First-principles data

ice VIII (H2O) (I4_1/amd) | GW (G0W0@PBE) | calculated band gap: 8.61 eV; vs expt.: H2O (ice, P63/mmc): optical gap = 7.4 eV (ultraviolet absorption edge)
HfSnS2Se2, 2D form | r2SCAN meta-GGA | formation energy: -1.01 eV/atom
ScAl2N3 (Cmc2_1) | DFT (PBEsol) | mean electron effective mass: 0.85 m_e
SnGeSb4Te8, 2D form, -1.6% uniaxial strain in its plane, at right angles to a shortest lattice vector | HSE06 hybrid DFT (remark: doubtful) | ionization energy: 5.28 eV
3C-SiC (F-43m) | mBJ | calculated band gap: 2.35 eV; vs expt.: band gap = 2.42 eV (3C, indirect, cryogenic temperature)
fluorite-type SiO2 (Fm-3m) | DFT (PBE) | energy relative to the Ima2 structure: 1277 meV/atom
BaCu3O4 (Cmmm), +3% biaxial strain in the (001) plane | DFT-LDA (remark: doubtful) | energy relative to the unstrained cell: 27.98 meV/atom
W3MoSe6Te2 (Pm), -2.4% biaxial strain in the (001) plane | PBE+D3(BJ) | longest distance from Se to its first shell of neighbours: 2.531 Å | strain normal to the (001) plane: 1.040 %
Pb3SeTe2 (P-3m1) | DFT (PBEsol) (remark: doubtful: it includes the strain energy of another functional's geometry) | formation energy: -0.40 eV/atom
CoNiSi2 (P4/mmm) | DFT (PBEsol) (remark: without LO-TO splitting) | highest zone-center phonon frequency: 394 cm-1
InGa3N4 (R3m) | DFT (PBE) | hole mass (harmonic mean over directions): 0.260 m_e
H4MgO2Cl2 (C2/m) | HSEsol | calculated band gap: 6.66 eV
Ti2N2O (Cc) | DFT (PBE) | hole mass (harmonic mean over directions): 1.195 m_e
Ga2NAs (R3m), on the lattice of Ga2NP | PBE+D3(BJ) | density of states within about 0.2 eV of the Fermi level: 0.122 states/eV per atom
CdZnSe2 (P3m1) | PBE+D3(BJ) | volume: 26.0 Å³/atom
MgZnO2 (P3m1), -1% biaxial strain in the (10-10) plane | DFT (PBEsol) | hole mass (harmonic mean over directions): 1.237 m_e | energy relative to the unstrained cell: 2.026 meV/atom | mean in-plane stress, positive in tension: -3.488 GPa
Zn2SSe (P3m1), +3% biaxial strain in the (0001) plane | SevenNet-l3i5 (machine-learned potential) | volume: 22.9 Å³/atom
YbPd2Pb2 (I4/mmm) | PW91 (remark: doubtful: the average over energy may be far from the value at the Fermi level itself, and can even change the other way) | density of states within about 0.2 eV of the Fermi level: 1.109 states/eV per atom
InGa7P8 (P3m1) | DFT-LDA | lattice constant a: 3.837 Å | lattice constant c: 25.38 Å | density: 4.364 g/cm³ | mean distance to the nearest neighbour: 2.350 Å | shortest distance from P to its first shell of neighbours: 2.327 Å | longest distance from P to its first shell of neighbours: 2.514 Å
Ga6AlP3As4 (R3m) | GFN1-xTB (tight binding) | lowest optical phonon at the zone centre (negative if imaginary): 31.03 cm⁻¹
InGa2N2Sb (P3m1) | PET-OMAD-S (machine-learned potential) | lowest optical phonon at the zone centre (negative if imaginary): 35.71 cm⁻¹
fcc Ni, +0.8% biaxial strain in the (111) plane | DFT (PBEsol) | net magnetic moment: 0.63 μB/atom; vs expt.: unstrained Ni (fcc, Fm-3m): saturation moment per atom = 0.61 μB (298 K)
Mo3VS4Se4 (P3m1) | PBE+D3(BJ) | net magnetic moment: 0.07 μB/atom
SnSi4Ge5 (R3m), +2% biaxial strain in the (0001) plane | DFT (PBEsol) | strain normal to the (0001) plane: -0.832 %
ZrTeO4F2 (Pmmm), on the lattice of ZrWO4F2 | DFT (PBE) | calculated band gap: 0.00 eV
Zr3Cu2Zn (Fd-3m), at 9 GPa | DFT (PBEsol) | lattice constant a: 11.49 Å | density: 8.165 g/cm³ | mean distance to the nearest neighbour: 2.623 Å | shortest distance from Zr to its first shell of neighbours: 2.780 Å | longest distance from Zr to its first shell of neighbours: 3.186 Å | change in volume: -6.114 %
CoNiSn2 (Pnnm) | MACE-MPA-0 (machine-learned potential) | bulk modulus: 115 GPa
K2AuAs (Cmcm), +2% biaxial strain in the (001) plane, other dimensions held | DFT (PBE) | hole mass (harmonic mean over directions): 1.389 m_e | energy relative to the unstrained cell: 4.165 meV/atom | mean in-plane stress, positive in tension: 1.030 GPa
ScGaAl2O6 (R3) | DFT (PBE) (remark: doubtful) | hole mass (harmonic mean over directions): 1.661 m_e
HfPtS4 (P2/m), -4.5% uniaxial strain along [001] | DFT-LDA | calculated smallest direct gap: 0.737 eV
ThGeO4 (I41/amd), -3% uniaxial strain along [100] | r2SCAN meta-GGA (remark: without LO-TO splitting) | highest zone-center phonon frequency: 851 cm-1
Ba2FeNbO6 (P4/mmm), +2.4% biaxial strain in the (001) plane, other dimensions held | DFT (PBEsol) | density of states within about 0.2 eV of the Fermi level: 0.256 states/eV per atom | spin polarisation near the Fermi level: -44.27 % | largest spin moment on one atom: 3.553 μB | energy relative to the unstrained cell: 16.38 meV/atom | mean in-plane stress, positive in tension: 8.145 GPa